DFT results

Formula & Space group & System & Functional & Remark & Result \\
\hline
cleavage of iodine from surface-bound SiIN(CH3)2, with SiN(CH3)2 and I both staying adsorbed, on Mo5Si3(110) terminated by silicon & - & - & harmonic transition-state theory on rev-vdW-DF2 & this method missed its lab check on barriers & log10(kf/s⁻¹) at 200 °C 11.0; log10(kf/s⁻¹) at 300 °C 11.3; log10(kf/s⁻¹) at 400 °C 11.6; log10 of the reverse rate constant in s⁻¹ at 300 °C, per site at unit coverages 4.1 \\
monoclinic zirconium oxide & P2_1/c, No. 14 & N incorporated on the O sublattice, on the O site with 4 Zr neighbours at a mean 2.21 Å, net spin 1 μB at charge 0 and 0 μB at charge -1, in a metastable form at charge 0 & HISS & one charge is never the lowest (negative U); the host also self-traps holes; such values missed their lab check & vertical transition energy for radiative hole capture, initial charge state -1 0.83 eV; vertical optical transition energy for hole ionization at q = 0 3.45 eV \\
3C-carborundum & F-43m, No. 216 & Cu incorporated on the Si sublattice, 3C polytype, charge 0, spin 3/2, about Td symmetry, nucleus: C with 4 Si at 1.88 to 1.89 Å, 4.76 Å from the atom with the most spin, mean of 12 alike & HSE & - & A(¹³C) principal value (smallest in magnitude) 2.62 MHz; A(¹³C) principal value (second largest in magnitude) 2.65 MHz; largest-magnitude principal value of the ¹³C hyperfine tensor 6.62 MHz; part of the ¹³C hyperfine constant a_iso due to core-electron spin polarization -1.32 MHz \\
Ge(110)-H surface (one H on each top Ge atom) at an adsorbed HCl coverage of 1.5 per nm² & - & removal of one surface atom as GeH3(g), 1.36 nm² cell & r²SCAN+rVV10 & not checked against measurements; a rebuilt layer, which a real surface needn't reach; an upper bound & minimum removal energy over the sites sampled, any ligands coming from the surface 2.73 eV \\
NH2/H-terminated AlN(10-10) (one NH2 per surface Al, one H per surface N) & - & reaction N-AlMeCl* + H → N-AlMe* + HCl (ligand's removal by a hydrogen atom; following N-H* + AlMe2Cl → N-AlMeCl* + CH4; the grafted Al is bonded to one N and one NH2 of the surface), 0.93 nm² cell & RPBE//r²SCAN+rVV10 & not checked against measurements; a lower path may exist; no saddle was found & energy barrier relative to the adsorbed reactants 1.05 eV \\
polar orthorhombic (Pca21) HfO2 with Gd on 6.25% of the cation sites and compensating vacancies on 1.56% of the O sites & - & (111) film at +2% biaxial strain, one quasi-random Hf30Gd2O63 cell, uniform polarization reversal through the tetragonal structure & LDA & the same calculation in r2SCAN+rVV10 missed its lab check; the tetragonal structure is no minimum here, so the path may pass by others; real films switch at far lower fields & Ec,int from the path's maximum slope, forward direction 10.0 MV/cm; Ec (intrinsic, max. path slope, backward) 9.8 MV/cm \\
cerium-doped Hf0.5Zr0.5O2, antipolar orthorhombic phase (Pbca), dopant concentration 12.5% of cation sites & - & clamped to the polar phase's (111) plane at 0% biaxial strain, in its own lowest orientation, one quasi-random Hf14Zr14Ce4O64 cell & r²SCAN+rVV10 & - & CN_eff(O) 3.4; mean bond length around O 2.158 Å \\
cleavage of hydrogen from surface-bound CHCHNH2, with CHCHNH and H both staying adsorbed, on Ni2Al3(10-11) terminated by aluminum & - & - & rev-vdW-DF2 & - & nitrogen-hydrogen distance in the activated complex (bond being broken) 1.43 Å; rigid-slab imaginary frequency at the first-order saddle point, given as a positive number 1348 cm-1; net Bader charge of the adsorbate at the transition state -1.51 e; ΔZPE‡ (forward) -0.18 eV \\
C on O's site with added H near the interface of amorphous Al2O3 on bixbyite In2O3(001) & - & 0.4 Å into the amorphous Al2O3 from interface 1 & TASK & one site in one model; a metastable level in HSE06; the same calculation in HSE06 missed its lab check & thermodynamic charge transition level ε(+1/0) above the valence-band maximum of bixbyite In2O3 0.96 eV; thermodynamic charge transition level ε(0/-1) above the valence-band maximum of bixbyite In2O3 1.73 eV \\
aqueous cleavage of the Ge-N bond of Ge(OH)3-NHGeH3 (a cluster model of germanium oxynitride) by H2O2 (keeping its O-O bond) & - & 3 further explicit waters, etchant at 1 mol/L, associative path & r²SCAN-D4/SMD//B3LYP-D4 & this method missed its lab check & ΔG‡(25 °C, largest rise from reactants or any earlier minimum) 40.3 kJ/mol; log10 of the per-bond transition state theory rate in s⁻¹ at 25 °C in 1 M etchant 5.7 \\
H-decorated V_O near the interface between HfO2 and GaN(0001) & - & 0.8 Å into the amorphous HfO2 from interface 1, the Ga face, (0001), of GaN against HfO2 & HISS & one site in one model; includes a wider rearrangement of the stack; a lower structure may be missing; not checked against measurements & defect passivation energy with a reservoir of H2 molecules and a mid-gap Fermi level in GaN (negative for an exothermic reaction) -1.01 eV \\
MoN (molybdenum mononitride) & Pnma, No. 62 & iron impurity atoms dissolved, rich limits set by the pure elements or spontaneous vacancies, ignoring other compounds & r²SCAN & not checked against measurements; the perfect host can distort, which makes this less sure; this route is in doubt & Q_int (equilibrium, Mo-rich, from the most stable site) 6.93 eV; Q_int (equilibrium, N-rich, from the most stable site) 7.95 eV \\
a-In–Ga–Zn–O with cation ratio In:Ga:Zn = 1:3:6 & - & O atom (bonded to 1 In, 1 Ga and 1 Zn; 2.56 Å from the defect) at interstitial H (charge -1; as a hydroxyl; nearest metals Zn at 2.5 Å, Zn at 2.6 Å, In at 2.7 Å, In at 2.8 Å and In at 3.1 Å) & HSE06 on r²SCAN geometries & such values missed their lab check; a learned potential made the glass; metals trap two of the electrons, and in HSE06 such forms are almost never as stable as charge +1 & ¹⁷O quadrupole coupling constant (C_Q) 6.34 MHz \\
gaseous GaMe2(iPr-amd)⁻ & - & doublet, anion of: (N,N'-diisopropylacetamidinato)dimethylgallium & ωB97X-D3(BJ) & the ion is at best metastable & Hirshfeld charge on Ga 0.45 e; Hirshfeld charge on each CH3 ligand -0.29 e; Hirshfeld charge on the N,N'-di(propan-2-yl)ethanimidamidato ligand -0.86 e; Hirshfeld spin on Ga 0.03; min. Hirshfeld spin on one Me ligand 0.00; max Hirshfeld ρ_spin on one CH₃ ligand 0.01 \\
isolated slab of 6 cation layers cleaved from bulk Fm-3m fluorite CeO2 parallel to (111) & - & 1×2 cell, bare, doped with 1 Zr for Ce per 102 Å² cell, dopants in the second cation layer & r²SCAN+rVV10 & not checked against measurements & mean change on doping in the bond vectors of cation layer 1, counted from the face near the dopants 0.03 Å; mean change on doping in the bond vectors of cation layer 2, counted from the face near the dopants 0.04 Å; mean change on doping in the bond vectors of cation layer 3, counted from the face near the dopants 0.02 Å; mean change on doping in the bond vectors of cation layer 4, counted from the face near the dopants 0.01 Å; mean change on doping in the bond vectors of cation layer 5, counted from the face near the dopants 0.00 Å; mean change on doping in the bond vectors of cation layer 6, counted from the face near the dopants 0.00 Å \\
amorphous InGaZn4O7 capped with amorphous Al2O3 & - & O atom (bonded to 1 H at 0.97 Å, 3 Zn at 2.07 to 2.27 Å and 1 In at 2.39 Å; bonded to the added H; 7.0 Å into the amorphous InGaZn4O7 from the interface) at N on O's site with added H (charge +5; spin moment 1 μB; 6.7 Å into the amorphous InGaZn4O7 from the interface) in a stack & PBEsol ΔSCF on HSE06 geometries & atoms' shifts narrowly missed their lab check; one small model of the interface; the mean of any spin-split line; includes a wider rearrangement of the stack; an unsure alignment; atoms move off their sites & O 1s CLS vs. mean BE inside defect-free a-InGaZn4O7 1.86 eV \\
(0001)-oriented α-Al2O3 with a hydroxylated surface (15.3 bridging OH sites/nm²) & - & band of the O-H stretch of hydrogen-bonded OH bonded to two Al (the higher in wavenumber of 2 such; 3 modes per cell) at the reacting site after the step O-H* + Si(nPr)Cl3 → O-Si(nPr)Cl2* + HCl, 1.4 nm² cell & r²SCAN+rVV10 & such values missed their lab check in r2SCAN+rVV10; the product may have lower forms & intensity-weighted harmonic frequency ΣI_iω_i/ΣI_i 3751 cm-1; harmonic vibrational frequency upon H-to-D isotopic substitution 2730 cm-1 \\
Ni2Si (dinickel silicide) & Pnma, No. 62 & vacancy-assisted vanadium migration, on Ni's site, paired with a vacancy of Ni, axes b < a < c & PBEsol on r²SCAN geometries & not checked against measurements; activation energies built on it missed their lab check & activation energy for migration in the [010] direction 1.60 eV; upper bound on the migration barrier for three-dimensional diffusion 1.91 eV; energy of the highest solute–vacancy exchange transition state above the lowest-energy solute–vacancy pair 1.32 eV \\
unsupported (100) nanosheet of 7 cation layers taken from cubic rock-salt MgO (Fm-3m) & - & 3×3 cell, bare, doped with 1 Be for Mg per 79 Å² cell, dopants in the outermost cation layer & PBEsol on r²SCAN+rVV10 geometries & not checked against measurements & solution energy (taking up wurtzite BeO and giving off rock-salt MgO) 1.487 eV per Be; ΔE_vac(doped) − ΔE_vac(undoped) with ΔE_vac taken as dopant-side face minus far face 0.26 eV \\
luzonite-type Ga3AlAs4 & - & C interstitial, an ordered alloy & DD-RSH-CAM & a lower state may be missing; this method missed its lab check & highest thermodynamically stable charge state 1 e \\
monoclinic hafnium dioxide & P2_1/c, No. 14 & complex of Nb incorporated on the Hf sublattice and Sc incorporated on the Hf sublattice, charge -1, spin 1/2, about C1 symmetry, nucleus: Nb with 7 O at 1.96 to 2.28 Å, part of the defect and with the most spin & DD-PBE0 on HSE06 geometries & transition-metal guests' couplings missed their lab check; much of the isotropic part may be the PAW potential's error; the PAW potential put a test molecule's isotropic part far off; the orbital term is left out, and may be large & ⁹³Nb isotropic hyperfine coupling constant -239 MHz \\
Hf(NH2)2I2···NH3 precursor complex on the gas-phase protolysis pathway to Hf(NH2)3I + HI & - & singlet & r²SCAN-D4//ωB97X-D3(BJ) & not checked against measurements & relative enthalpy at 298 K (vs. separated reactants) -80.7 kJ/mol \\
cleavage of hydrogen from surface-bound CH3C, with CH2C and H both staying adsorbed, on NiAl(100) terminated by aluminum & - & - & harmonic transition-state theory on rev-vdW-DF2 & this method missed its lab check on barriers & log10(kf/s⁻¹) at 200 °C -0.2; log10(kf/s⁻¹) at 300 °C 2.0; log10(kf/s⁻¹) at 400 °C 3.5; log10 of the reverse rate constant in s⁻¹ at 300 °C, per site at unit coverages 1.9 \\
Ni atom inserted into amorphous Al3O3N & - & charge +2, Fermi level at mid-gap, mean over cells' lowest sites & r²SCAN & not checked against measurements; a learned potential made the glass; the glass settled further in some cells & solution energy relative to bulk Ni 2.35 eV; solution energy relative to a free Ni atom -2.24 eV \\